| Compound | Space group | Case | Functional | Remark | Result |
|---|---|---|---|---|---|
| diamond cubic Si | Fd-3m | Se on Si's site next to interstitial Si | DFT (r2SCAN) | Se_Si–Si_i(0) has rearranged away from the named sites | association energy (energy cost of separating the pair) for $\mathrm{Se_{Si}}^{0}$ + $\mathrm{Si_{i}}^{0}$ -> ($\mathrm{Se_{Si}}$-$\mathrm{Si_{i}}$)$^{0}$ 2.92 eV |
| zinc-blende SiGe | F-43m | P on Si's site next to interstitial H, an ordered alloy | hybrid DFT (HSE06) | P_Si–H_i(+2) can rearrange into a lower defect; P_Si(+1) can rearrange into a lower defect | association energy (energy cost of separating the pair) for Fermi level at the valence band maximum -0.34 eV |
| α-Al$_{2}$O$_{3}$ | R$\bar{3}$c | zirconium–carbon complex ($\mathrm{Zr_{Al}}$–$\mathrm{C_{Al}}$) | DFT (r2SCAN) | C_Al–Zr_Al(0) has rearranged away from the named sites | association energy (energy cost of separating the pair) for $\mathrm{C_{Al}}^{-}$ + $\mathrm{Zr_{Al}}^{+}$ -> ($\mathrm{C_{Al}}$-$\mathrm{Zr_{Al}}$)$^{0}$ 2.05 eV |
| monoclinic ZrO$_{2}$ | - | scandium–calcium complex ($\mathrm{Sc_{Zr}}$–$\mathrm{Ca_{Zr}}$) | PBE0 | - | association energy (energy cost of separating the pair) for $\mathrm{Ca_{Zr}}^{2-}$ + $\mathrm{Sc_{Zr}}^{-}$ -> ($\mathrm{Ca_{Zr}}$-$\mathrm{Sc_{Zr}}$)$^{3-}$ -0.29 eV |
| 4H-SiC | P63mc | Mg on Si's site next to P on C's site | DFT (r2SCAN) | - | association energy (energy cost of separating the pair) for $\mathrm{Mg_{Si}}^{+}$ + $\mathrm{P_{C}}^{+}$ -> ($\mathrm{Mg_{Si}}$-$\mathrm{P_{C}}$)$^{2+}$ 0.23 eV; association energy (energy cost of separating the pair) for $\mathrm{Mg_{Si}}^{0}$ + $\mathrm{P_{C}}^{+}$ -> ($\mathrm{Mg_{Si}}$-$\mathrm{P_{C}}$)$^{+}$ 0.48 eV; association energy (energy cost of separating the pair) for $\mathrm{Mg_{Si}}^{-}$ + $\mathrm{P_{C}}^{+}$ -> ($\mathrm{Mg_{Si}}$-$\mathrm{P_{C}}$)$^{0}$ 0.75 eV; association energy (energy cost of separating the pair) for $\mathrm{Mg_{Si}}^{2-}$ + $\mathrm{P_{C}}^{+}$ -> ($\mathrm{Mg_{Si}}$-$\mathrm{P_{C}}$)$^{-}$ 1.05 eV |
| HfZrO$_{4}$ | Pc | oxygen–silicon complex ($\mathrm{O_{i}}$–$\mathrm{Si_{Hf}}$), alloy in an ordered configuration | hybrid DFT (HSE06) | - | association energy (energy cost of separating the pair) for $\mathrm{Si_{Hf}}^{0}$ + $\mathrm{O_{i}}^{0}$ -> ($\mathrm{Si_{Hf}}$-$\mathrm{O_{i}}$)$^{0}$ 0.91 eV; association energy (energy cost of separating the pair) for $\mathrm{Si_{Hf}}^{0}$ + $\mathrm{O_{i}}^{2-}$ -> ($\mathrm{Si_{Hf}}$-$\mathrm{O_{i}}$)$^{2-}$ 0.96 eV |
| cubic Y2O3 | Ia-3 | vacancy of Y next to interstitial H | PBE0 | the host may rearrange around v_Y–H_i(+2); the host may rearrange around v_Y(+1) | association energy (energy cost of separating the pair) for $\mathrm{V_{Y}}^{+}$ + $\mathrm{H_{i}}^{+}$ -> ($\mathrm{V_{Y}}$-$\mathrm{H_{i}}$)$^{2+}$ 0.96 eV |
| monoclinic HfO2 | P21/c | Ti on Hf's site next to interstitial F | DFT (r2SCAN) | Ti_Hf–F_i can rearrange into a lower defect; F_i can rearrange into a lower defect | association energy (energy cost of separating the pair) for $\mathrm{Ti_{Hf}}^{0}$ + $\mathrm{F_{i}}^{-}$ -> ($\mathrm{Ti_{Hf}}$-$\mathrm{F_{i}}$)$^{-}$ 0.17 eV; association energy (energy cost of separating the pair) for $\mathrm{Ti_{Hf}}^{-}$ + $\mathrm{F_{i}}^{-}$ -> ($\mathrm{Ti_{Hf}}$-$\mathrm{F_{i}}$)$^{2-}$ 0.01 eV; association energy (energy cost of separating the pair) for $\mathrm{Ti_{Hf}}^{2-}$ + $\mathrm{F_{i}}^{-}$ -> ($\mathrm{Ti_{Hf}}$-$\mathrm{F_{i}}$)$^{3-}$ -0.11 eV |
| Ge | - | nitrogen–boron complex ($\mathrm{N_{Ge}}$–$\mathrm{B_{Ge}}$) | hybrid DFT (HSE06) | - | association energy (energy cost of separating the pair) for Fermi level at the valence band maximum 0.07 eV; association energy (energy cost of separating the pair) for Fermi level in the middle of the gap 0.00 eV; association energy (energy cost of separating the pair) for Fermi level at the conduction band minimum -0.41 eV; association energy (energy cost of separating the pair) for neutral pair from neutral constituents 0.37 eV |
| β-Ga$_{2}$O$_{3}$ | C2/m | silicon–iron complex ($\mathrm{Si_{Ga}}$–$\mathrm{Fe_{Ga}}$) | PBE0 | - | association energy (energy cost of separating the pair) for $\mathrm{Fe_{Ga}}^{+}$ + $\mathrm{Si_{Ga}}^{+}$ -> ($\mathrm{Fe_{Ga}}$-$\mathrm{Si_{Ga}}$)$^{2+}$ -0.22 eV; association energy (energy cost of separating the pair) for $\mathrm{Fe_{Ga}}^{0}$ + $\mathrm{Si_{Ga}}^{+}$ -> ($\mathrm{Fe_{Ga}}$-$\mathrm{Si_{Ga}}$)$^{+}$ 0.03 eV; association energy (energy cost of separating the pair) for $\mathrm{Fe_{Ga}}^{-}$ + $\mathrm{Si_{Ga}}^{+}$ -> ($\mathrm{Fe_{Ga}}$-$\mathrm{Si_{Ga}}$)$^{0}$ 0.47 eV |
| hafnon (HfSiO$_{4}$) | - | yttrium–lanthanum complex ($\mathrm{Y_{Hf}}$–$\mathrm{La_{Hf}}$) | hybrid DFT (HSE06) | - | association energy (energy cost of separating the pair) for $\mathrm{La_{Hf}}^{+}$ + $\mathrm{Y_{Hf}}^{-}$ -> ($\mathrm{La_{Hf}}$-$\mathrm{Y_{Hf}}$)$^{0}$ 0.19 eV; association energy (energy cost of separating the pair) for $\mathrm{La_{Hf}}^{0}$ + $\mathrm{Y_{Hf}}^{-}$ -> ($\mathrm{La_{Hf}}$-$\mathrm{Y_{Hf}}$)$^{-}$ 0.03 eV; association energy (energy cost of separating the pair) for $\mathrm{La_{Hf}}^{-}$ + $\mathrm{Y_{Hf}}^{-}$ -> ($\mathrm{La_{Hf}}$-$\mathrm{Y_{Hf}}$)$^{2-}$ -0.31 eV |
| 2H-MoS2 | P63/mmc | Nb on Mo's site next to a vacancy of Mo | hybrid DFT (HSE06) | - | association energy (energy cost of separating the pair) for Fermi level at the valence band maximum 0.43 eV; association energy (energy cost of separating the pair) for Fermi level in the middle of the gap -0.20 eV; association energy (energy cost of separating the pair) for neutral pair from neutral constituents 0.43 eV |
| InGaZnO4 | P2/m | Al on Ga's site next to Al on Ga's site, an ordered alloy | DFT (r2SCAN) | - | association energy (energy cost of separating the pair) for $\mathrm{Al_{Ga}}^{0}$ + $\mathrm{Al_{Ga}}^{0}$ -> ($\mathrm{Al_{Ga}}$-$\mathrm{Al_{Ga}}$)$^{0}$ 0.00 eV |
| zinc-blende GaAs | F-43m | N on As's site next to Se on As's site | DFT (r2SCAN) | - | association energy (energy cost of separating the pair) for $\mathrm{N_{As}}^{0}$ + $\mathrm{Se_{As}}^{+}$ -> ($\mathrm{N_{As}}$-$\mathrm{Se_{As}}$)$^{+}$ 0.03 eV |
| quartz (SiO$_{2}$) | P3$_{2}$21 | fluorine–hafnium complex ($\mathrm{F_{i}}$–$\mathrm{Hf_{Si}}$) | DFT (r2SCAN) | the host may rearrange around Hf_Si–F_i(0); Hf_Si–F_i can rearrange into a lower defect; F_i can rearrange into a lower defect | association energy (energy cost of separating the pair) for $\mathrm{Hf_{Si}}^{0}$ + $\mathrm{F_{i}}^{0}$ -> ($\mathrm{Hf_{Si}}$-$\mathrm{F_{i}}$)$^{0}$ 0.86 eV |
| cassiterite (SnO$_{2}$) | - | nitrogen–gallium complex ($\mathrm{N_{O}}$–$\mathrm{Ga_{Sn}}$) | DFT (r2SCAN) | Ga_Sn–N_O(+3) has rearranged away from the named sites; N_O(+4) may not be converged; the host may rearrange around N_O(+4) | association energy (energy cost of separating the pair) for $\mathrm{Ga_{Sn}}^{-}$ + $\mathrm{N_{O}}^{4+}$ -> ($\mathrm{Ga_{Sn}}$-$\mathrm{N_{O}}$)$^{3+}$ 3.84 eV |
| GaN | - | vacancy–boron complex ($\mathrm{V_{N}}$–$\mathrm{B_{Ga}}$) | DFT (r2SCAN) | - | association energy (energy cost of separating the pair) for $\mathrm{B_{Ga}}^{0}$ + $\mathrm{V_{N}}^{3+}$ -> ($\mathrm{B_{Ga}}$-$\mathrm{V_{N}}$)$^{3+}$ 1.53 eV; association energy (energy cost of separating the pair) for $\mathrm{B_{Ga}}^{0}$ + $\mathrm{V_{N}}^{+}$ -> ($\mathrm{B_{Ga}}$-$\mathrm{V_{N}}$)$^{+}$ 0.94 eV |
| α-quartz GeO2 | P3121 | Al on Ge's site next to N on O's site | hybrid DFT (HSE06) | Al_Ge–N_O(+2) has rearranged away from the named sites; the host may rearrange around Al_Ge–N_O(+2); the host may rearrange around N_O(+2) | association energy (energy cost of separating the pair) for $\mathrm{Al_{Ge}}^{0}$ + $\mathrm{N_{O}}^{2+}$ -> ($\mathrm{Al_{Ge}}$-$\mathrm{N_{O}}$)$^{2+}$ 2.15 eV |
| hexagonal La2O3 | P-3m1 | vacancy of O next to interstitial H | PBE0 | - | association energy (energy cost of separating the pair) for $\mathrm{V_{O}}^{2+}$ + $\mathrm{H_{i}}^{+}$ -> ($\mathrm{V_{O}}$-$\mathrm{H_{i}}$)$^{3+}$ -0.33 eV; association energy (energy cost of separating the pair) for $\mathrm{V_{O}}^{2-}$ + $\mathrm{H_{i}}^{-}$ -> ($\mathrm{V_{O}}$-$\mathrm{H_{i}}$)$^{3-}$ 0.22 eV |
| ZnO | - | hydrogen–copper complex ($\mathrm{H_{i}}$–$\mathrm{Cu_{Zn}}$) | DFT (r2SCAN) | - | association energy (energy cost of separating the pair) for $\mathrm{Cu_{Zn}}^{0}$ + $\mathrm{H_{i}}^{+}$ -> ($\mathrm{Cu_{Zn}}$-$\mathrm{H_{i}}$)$^{+}$ 0.62 eV |